extra O atom at an interstitial site near the amorphous Al2O3/amorphous InGaZnO4 interface, 4.1 Å into the amorphous InGaZnO4 from interface 2, bonded to 1 Ga + 1 O + 1 Zn at charge 0, bonded to 1 Al + 2 In + 1 Zn at charge -2 / r2SCAN (remark: one site in one model; a metastable level in HSE06; includes a wider rearrangement of the stack; not converged with the cell's size; its depth differs with its charge; the same calculation in HSE06 missed its lab check) / ε(-1/-2) − E_VBM, a-InGaZnO4 0.35 eV
tin on the gallium site with added hydrogen near the interface of a-HfO2 on a-InGaZnO4, z = 1.2 Å into amorphous InGaZnO4, with z = 0 at interface 1 / HSE06 (remark: one site in one model; one charge is only metastable; the glass itself may hold the carrier; includes a wider rearrangement of the stack; an unsure charge correction; this method missed its lab check) / ε(+2/0) − E_VBM, a-InGaZnO4 3.30 eV
NH-decorated oxygen vacancy close to the a-SiO2/a-InGaZnO4 interface in model 2, z = 2.3 Å into amorphous InGaZnO4, with z = 0 at interface 1 / HISS (remark: one site in one model; a metastable level in HSE06; the glass itself may hold the carrier; the passivant doesn't stay bonded at the defect; the defect moves or rebonds away from this site; includes a wider rearrangement of the stack; an unsure charge correction; the same calculation in HSE06 missed its lab check) / ε(+5/+4) − E_VBM, a-InGaZnO4 2.58 eV